DFT results

Formula; Space group; System; Method; WF [eV]
Sn4CuNi2; R-3m; (10-11)-oriented surface, 3.6 Å film; DFT-PBEsol; 4.33
TiZn; P4/mmm; (101) surface, 4.5 Å film; DFT-HSE06; 4.19
V2Ti; P6_3/mmc; (10-10)-oriented surface, 8.7 Å film; DFT-PBEsol; 4.07
Pd7Ti; I4/mmm; (100)-oriented surface, 3.9 Å film; DFT-HSE06; 4.63